Q: What does rSCAN give for Co$_3$Ni (P$\bar{6}$m2) (ε$_{biax}$ = +1% in the (0001) plane)?
A: The theoretical electronic band gap is 0.00 eV.

Task: estimate the DFT-PBEsol result for NbPtAl (P$\bar{6}$2m) (at the lattice parameters of NbPtIn).
Answer: density of states within about 0.2 eV of the Fermi energy 0.797 states/eV per atom

Q: What does DFT (r2SCAN) give for AmCl$_2$ (P2$_1$/c)?
A: The effective mass of electrons is 0.37 m₀.

Task: estimate the DFT (r2SCAN) result for K$_3$VTe$_4$ (I$\bar{4}$3m).
Answer: average volume per atom 38.1 Å3/atom

Task: estimate the rMS-RPBEl result for Pu$_3$Pb (P4mm).
Answer: theoretical electronic band gap 0.00 eV

Q: What does DFT-PBEsol give for Mg$_2$Pt$_4$B (Cmmm)?
A: The average volume per atom is 14.8 Å3/atom.

Task: estimate the r²SCAN+SOC result for Nb$_3$C$_2$ (P4/mbm).
Answer: formation energy -0.29 eV atom⁻¹

Q: What does SevenNet-0 (machine-learned potential) give for BaCa$_2$InO$_4$F (I4/mcm)?
A: The Hill-averaged shear modulus G$_H$ is 42.22 GPa, the polycrystalline Young's modulus (Hill) is 107.7 GPa, the c$_{11}$ is 126.0 GPa, the c$_{12}$ is 53.67 GPa, the c$_{13}$ is 45.10 GPa and the c$_{33}$ is 185.1 GPa.

Q: What does hybrid DFT (HSE06) give for Pt$_2$Pd$_3$Cu (P4/mmm) (ε_[100] = +0.8%, uniaxial)?
A: The theoretical electronic band gap is 0.00 eV.

Task: estimate the DFT-PBEsol result for Rh$_3$PtAl$_4$ (R$\bar{3}$m).
Answer: average volume per atom 13.5 Å3/atom

Task: estimate the DFT (r2SCAN) result for SrCa$_3$Zn$_2$N$_2$As$_2$ (Pm).
Answer: strong-absorption onset (α = 10 μm⁻¹) 2.430 eV, spectral reflectance at 589 nm 29.60 %, index of refraction at 589 nm 3.385, absorption index k at 589 nm 0.080, index of refraction at 193 nm 1.734 and absorption index k at 193 nm 1.725

Q: What does PBEsol+DMFT give for L10 CoPt (ε_[001] = +0.5%, uniaxial)?
A: The largest lasting magnetic moment of any d shell in the paramagnetic regime is 1.239 μB, the largest instantaneous d-shell magnetic moment is 1.787 μB and the QP mass enhancement is 2.786.

Task: estimate the MACE-MPA-0 (machine-learned potential) result for Mn$_3$FeIr$_{12}$ (Im$\bar{3}$m).
Answer: average volume per atom 14.1 Å3/atom

Q: What does DFT (r2SCAN) give for C$_5$H$_8$BrIN$_2$OS (P$\bar{1}$) (remark: doubtful: it includes the strain energy of another functional's geometry)?
A: The formation energy is -0.31 eV atom⁻¹.

Task: estimate the GW (G0W0@HSE06) result for TiGeO$_4$ (I$\bar{4}$).
Answer: theoretical electronic band gap 7.76 eV

Task: estimate the DFT-PBEsol result for RbMgLiTe2 (I-4m2).
Answer: average volume per atom 31.2 Å3/atom